First-principles data

IrAgCu (P3m1) by PET-OMat-S (machine-learned potential) => lowest zone-center optical phonon frequency (negative if imaginary) 65.33 cm-1
ZrWN<sub>2</sub> (Imm2) by PET-OMat-S (machine-learned potential) => lowest zone-center optical phonon frequency (negative if imaginary) 212.6 cm-1